1. amorphous gallium zinc oxide with an atomic Ga:Zn ratio of 5:1, O atom (bonded to 2 Ga and 2 Zn; to 1 Ga and 2 Zn without the defect; 3.28 Å from the defect) at interstitial H (charge +1; as a hydroxyl; nearest metals Ga at 2.4 Å, Ga at 2.4 Å, Ga at 2.6 Å, Zn at 2.7 Å and Zn at 3.1 Å): HSE06 on r2SCAN geometries (remark: such values missed their lab check; a learned potential made the glass) nuclear quadrupole coupling constant C_Q of ¹⁷O 2.39 MHz
2. amorphous indium gallium oxide with an atomic In:Ga ratio of 1:5, O atom (bonded to 3 Ga; 3.07 Å from the defect) at interstitial H (charge -1; as a hydroxyl; nearest metals Ga at 2.4 Å, Ga at 2.6 Å, Ga at 2.7 Å, Ga at 2.7 Å and Ga at 2.8 Å): r²SCAN (remark: such values missed their lab check; a learned potential made the glass; metals trap two of the electrons, and in HSE06 such forms are almost never as stable as charge +1) nuclear quadrupole coupling constant C_Q of ¹⁷O 5.02 MHz, electric field gradient asymmetry parameter 0.22